DFT results

| formula | symmetry | case | method | remark | result |
|---|---|---|---|---|---|
| reaction Ru(tmm)(CO)3(g) + 5/2 HCHO(g) → Ru(s) + 2 C2H4(g) + 11/2 CO(g) + 3/2 H2(g) | - | tmm: trimethylenemethane | RPBE//rev-vdW-DF2 | this method missed its lab check, putting depositions too far uphill | electronic reaction energy 3.08 eV; reaction free energy with each gas at 1 bar (200 °C) -1.22 eV; reaction free energy with each gas at 1 bar (300 °C) -2.01 eV; reaction free energy with each gas at 1 bar (400 °C) -2.79 eV |
| the aqueous equilibrium [Co(C3H3O4)(H2O)5]⁺ ⇌ [Co(C3H2O4)(H2O)4] + H2O + H⁺ | - | ligand, in any protonation state: malonate | LC-ωPBE-D3(BJ)/SMD//B3LYP-D4 with no outer waters and a literature proton hydration energy | the same calculation in ωB97M-V/SMD missed its lab check; the method's mean absolute error on like measurements is 4.1 log units | pKa at 25 °C 3.4 |
| hydroxylated monoclinic HfO2(-111), with 2.3 terminal OH and 2.3 bridging OH per nm² | - | N atom (in C8H25N4Sn; bonded to H, 2 C and Sn; donating an H bond to O) of reacted Sn(NMe2)4 (turned into C8H25N4Sn (with H from the slab, on Hf and O)), coverage 0.76 per nm² | PBEsol ΔSCF on r2SCAN+rVV10 geometries | its lab check passed, but had no case like this; other products may be lower | core-level N 1s binding energy (from the vacuum level of the adsorbate-free surface, calibrated to one measured line) 404.78 eV |
| Si-Si scission by F⁻(aq) (Si model cluster: SiH2F-SiH3) | - | microsolvated by 3 extra waters, 1 mol/L etchant, associative route | PBE0-D3(BJ)/SMD//B3LYP-D4 | this method missed its lab check; rough, as its top isn't a saddle | Gibbs energy barrier at 25 °C (largest rise from the reactants or any minimum reached first) 75.4 kJ/mol; log10 of the Eyring rate per bond in s⁻¹ (25 °C, 1 mol/L of etchant) -0.4 |
| an O vacancy near the interface of amorphous HfO2 on amorphous InGaZn4O7 | - | 0.9 Å into the amorphous InGaZn4O7 from interface 2 | r2SCAN | one site in one model; the glass itself may hold the carrier; a nearby site is lower; a lower state of another sort isn't counted; a lower structure may be missing; the same calculation in HSE06 missed its lab check | transition level above valence band of amorphous InGaZn4O7 (+2/+1) 0.57 eV |
| MoCp(CO)2(NO) adsorbed on Mo(110) precovered with 4.6 H per nm² | - | 1.75 nm² cell | rev-vdW-DF2 | - | longest C-O bond length within the adsorbate 1.36 Å; Mo-N bond length within the adsorbate 2.00 Å; N-O bond length within the adsorbate 1.48 Å |
| B-Ta2O5 | - | Rh_Ta, optimal growth conditions for doping, Rh at -0.72 eV and Ta at -8.07 eV on a chemical-potential scale where the pure elements are 0 | r2SCAN with HSE06 band edges | not converged with the cell's size; not checked against measurements | formation energy with Fermi level at valence band top (charge +4) -0.55 eV |
| silanol-terminated SiO2(101) in the α-cristobalite structure, αOH = 4.9 OH/nm² (single silanols only) | - | reaction O-AlMe(OiPr)* + H → O-AlMe(OCMe2)* + H2 (hydrogen abstraction by a radical; following O-H* + AlMe2(OiPr) → O-AlMe(OiPr)* + CH4; the grafted Al is bonded to one O and one OH of the surface), surface supercell of 1.63 nm² | HSE06-D3(BJ)//r2SCAN+rVV10 | not checked against measurements | activation barrier (from the adsorbed state) 0.01 eV; transition-state energy (relative to the separated reactants) 0.08 eV; reverse barrier (from the adsorbed products) 0.54 eV; overall barrier (largest rise from any state to a later one, desorption included) 0.08 eV |
| gaseous cyclo[C(CH3)(SiI3)CHCHCHCH] | - | - | PBE0-D3(BJ) | - | shortest C-H distance 1.080 Å; longest C-H distance 1.09 Å; shortest C-C distance 1.350 Å; longest C-C distance 1.52 Å; Si-C distance 1.92 Å; shortest Si-I distance 2.430 Å |
| product complex of the gas-phase ligand exchange Cu(acac)2 + AlH3 → CuH(acac) + AlH2(acac) | - | doublet; acac: acetylacetonate | ωB97X-D3(BJ) | - | Cu-O distance (bond that the reaction breaks) 3.75 Å; Cu-O Mayer bond order (bond that the reaction breaks) 0.00; Al-H distance (bond that the reaction breaks) 3.92 Å; Al-H Mayer bond order (bond that the reaction breaks) 0.00; Cu-H distance (bond that the reaction forms) 1.52 Å; Cu-H Mayer bond order (bond that the reaction forms) 0.92 |
| β-Si3N4 | - | As_N, N site with Si coordination number 3 and average bond distance 1.74 Å, supercell moment 1 μB for charge -1, 0 μB for charge -2, metastable atomic arrangement for charge -2 | r2SCAN + one-dimensional multiphonon theory with HSE06 coupling | one charge is never the lowest (negative U); such values missed their lab check badly, and real capture can be far faster | direct multiphonon capture cross-section at 300 K (electron capture at charge -1) 3e-20 cm² |
| amorphous phase of In-Ga-Zn-O with 4:2:3 cation stoichiometry | - | O atom (bonded to 1 In and 2 Ga; 3.87 Å from the defect) at interstitial H (charge -1; as a hydroxyl; nearest metals In at 2.3 Å, In at 2.5 Å, Zn at 2.5 Å, In at 2.6 Å and In at 2.8 Å) | r2SCAN | such values missed their lab check; a learned potential made the glass; metals trap two of the electrons, and in HSE06 such forms are almost never as stable as charge +1 | quadrupole coupling C_Q of ¹⁷O 5.28 MHz; field-gradient asymmetry η 0.35 |
| gas-phase dissociation GeCl3(OEt)⁻ → GeCl3 + OEt⁻ | - | - | ωB97M-V//ωB97X-D3(BJ) | not checked against measurements | dissociation energy at 0 K 3.65 eV |
| Cu | #225 | interstitial H paired with Ti substituting for Cu, 108-site supercell, pair separation 1.87 Å, 3 common host neighbors, H coordinated by 3 Cu | PBEsol on rescaled r2SCAN geometries | not checked against measurements | binding energy (positive if they attract) -0.104 eV |
| LaPdPb | P-62m | r2SCAN structure | PBEsol + Boltzmann transport with a constant mean free path | the same calculation in r2SCAN missed its lab check; so anisotropic that a polycrystal's value can lie far from the mean | ordinary weak-field Hall coefficient at 295 K (negative if electron-like) (field along a) 4.48 ×10⁻¹⁰ m³/C; ordinary weak-field Hall coefficient at 295 K (negative if electron-like) (field along c) -20.8 ×10⁻¹⁰ m³/C; ordinary weak-field Hall coefficient at 295 K (negative if electron-like) (averaged over directions) -3.94 ×10⁻¹⁰ m³/C |
| hydrogenated amorphous silicon carbonitride (SiCN:H) with 39% H (modelled as Si36N22C28H54) | - | reaction Si-N + H2S → Si-SH + H-N of one molecule with one Si-N bond, at one 1.73 Å bond picked as typical, with the attacked Si bonded to 2 N and 2 C, and the leaving N to 1 H and 2 Si at angles of 121° and 123° to the bond | r2SCAN+rVV10 | the glass is a bond-switching model; the attacked bond doesn't fully break | zero-point correction to the transition-state energy (relative to the free gas and the empty glass) 0.13 eV; zero-point correction to the reaction energy (from the free gas and the empty glass) 0.20 eV |